Calculated properties

m-HfO2, H_i–O_i pair, in its lowest form at each charge by HSE06 (remark: not checked against measurements) -> lowest principal value of the elastic dipole (positive if it expands the crystal) (charge -1, Fermi level at the valence band top) 3.0 eV, middle principal value of the elastic dipole (positive if it expands the crystal) (charge -1, Fermi level at the valence band top) 6.0 eV, highest principal value of the elastic dipole (positive if it expands the crystal) (charge -1, Fermi level at the valence band top) 9.7 eV
GaN, Al_Ga–F_i pair, in its lowest form at each charge by HSE06 (remark: not checked against measurements) -> lowest principal value of the elastic dipole (positive if it expands the crystal) (charge +1, Fermi level at the valence band top) 7.2 eV, middle principal value of the elastic dipole (positive if it expands the crystal) (charge +1, Fermi level at the valence band top) 8.8 eV, highest principal value of the elastic dipole (positive if it expands the crystal) (charge +1, Fermi level at the valence band top) 18.6 eV
alpha-Al2O3 in R-3c, Cl_O–H_i pair, in its lowest form at each charge by HSE06 (remark: not checked against measurements) -> lowest principal value of the elastic dipole (positive if it expands the crystal) (charge +2, Fermi level at the valence band top) 14.7 eV, middle principal value of the elastic dipole (positive if it expands the crystal) (charge +2, Fermi level at the valence band top) 20.1 eV, highest principal value of the elastic dipole (positive if it expands the crystal) (charge +2, Fermi level at the valence band top) 43.9 eV
4H-SiC in P63mc, interstitial Mo, in its lowest form at each charge by r²SCAN (remark: not checked against measurements) -> lowest principal value of the elastic dipole (positive if it expands the crystal) (charge 0) 7.9 eV, middle principal value of the elastic dipole (positive if it expands the crystal) (charge 0) 27.4 eV, highest principal value of the elastic dipole (positive if it expands the crystal) (charge 0) 27.4 eV
AlN, O_N–Zn_Al pair, in its lowest form at each charge by DD-r²SCAN (remark: not checked against measurements) -> lowest principal value of the elastic dipole (positive if it expands the crystal) (charge +1, Fermi level at the valence band top) 1.8 eV, middle principal value of the elastic dipole (positive if it expands the crystal) (charge +1, Fermi level at the valence band top) 2.7 eV, highest principal value of the elastic dipole (positive if it expands the crystal) (charge +1, Fermi level at the valence band top) 7.0 eV
β-Ga2O3, N_O–Li_i pair, in its lowest form at each charge by DD-r²SCAN (remark: not checked against measurements) -> lowest principal value of the elastic dipole (positive if it expands the crystal) (charge 0) 4.0 eV, middle principal value of the elastic dipole (positive if it expands the crystal) (charge 0) 8.6 eV, highest principal value of the elastic dipole (positive if it expands the crystal) (charge 0) 16.7 eV
beta-Si3N4 in P63/m, Au on Si's site, in its lowest form at each charge by HSE06 (remark: not checked against measurements) -> lowest principal value of the elastic dipole (positive if it expands the crystal) (charge -3, Fermi level at the valence band top) 13.3 eV, middle principal value of the elastic dipole (positive if it expands the crystal) (charge -3, Fermi level at the valence band top) 25.2 eV, highest principal value of the elastic dipole (positive if it expands the crystal) (charge -3, Fermi level at the valence band top) 29.4 eV
ordered Hf0.5Zr0.5O2 in Pc, F_O–V_Zr pair, an ordered alloy, in its lowest form at each charge by DD-r²SCAN (remark: not checked against measurements) -> lowest principal value of the elastic dipole (positive if it expands the crystal) (charge -3, Fermi level at the valence band top) 2.2 eV, middle principal value of the elastic dipole (positive if it expands the crystal) (charge -3, Fermi level at the valence band top) 12.4 eV, highest principal value of the elastic dipole (positive if it expands the crystal) (charge -3, Fermi level at the valence band top) 15.2 eV
InGaZnO4 in P2/m, In on Zn's site, with its cations ordered, in its lowest form at each charge by DD-r²SCAN (remark: not checked against measurements) -> lowest principal value of the elastic dipole (positive if it expands the crystal) (charge +1, Fermi level at the valence band top) 6.1 eV, middle principal value of the elastic dipole (positive if it expands the crystal) (charge +1, Fermi level at the valence band top) 8.5 eV, highest principal value of the elastic dipole (positive if it expands the crystal) (charge +1, Fermi level at the valence band top) 12.8 eV
diamond cubic Si in Fd-3m, B on Si's site next to Sn on Si's site, in its lowest form at each charge by DD-r²SCAN -> lowest principal value of the elastic dipole (positive if it expands the crystal) (charge -1, Fermi level at the valence band top) -4.1 eV, middle principal value of the elastic dipole (positive if it expands the crystal) (charge -1, Fermi level at the valence band top) -4.1 eV, highest principal value of the elastic dipole (positive if it expands the crystal) (charge -1, Fermi level at the valence band top) -2.6 eV
diamond-cubic Ge in Fd-3m, B on Ge's site next to interstitial O, in its lowest form at each charge by HSE06 -> lowest principal value of the elastic dipole (positive if it expands the crystal) (charge -1, Fermi level at the valence band top) -6.3 eV, middle principal value of the elastic dipole (positive if it expands the crystal) (charge -1, Fermi level at the valence band top) -6.1 eV, highest principal value of the elastic dipole (positive if it expands the crystal) (charge -1, Fermi level at the valence band top) 6.8 eV
bixbyite In2O3, F_O defect, in its lowest form at each charge by HSE06 (remark: not checked against measurements) -> lowest principal value of the elastic dipole (positive if it expands the crystal) (charge +1, Fermi level at the valence band top) 1.2 eV, middle principal value of the elastic dipole (positive if it expands the crystal) (charge +1, Fermi level at the valence band top) 2.3 eV, highest principal value of the elastic dipole (positive if it expands the crystal) (charge +1, Fermi level at the valence band top) 3.3 eV
C in Fd-3m, Co_i defect, in the lowest form on its migration path by PBEsol (remark: a rival form or path lies close; the same calculation in r2SCAN missed its lab check) -> lowest principal value of the elastic dipole (positive if it expands the crystal) (charge 0) 20.9 eV, middle principal value of the elastic dipole (positive if it expands the crystal) (charge 0) 56.3 eV, highest principal value of the elastic dipole (positive if it expands the crystal) (charge 0) 56.3 eV
α-quartz SiO2, Nb_Si defect, in its lowest form at each charge by r²SCAN (remark: the supercell may bias an open shell's anisotropy; not checked against measurements) -> lowest principal value of the elastic dipole (positive if it expands the crystal) (charge 0) 1.0 eV, middle principal value of the elastic dipole (positive if it expands the crystal) (charge 0) 2.8 eV, highest principal value of the elastic dipole (positive if it expands the crystal) (charge 0) 8.4 eV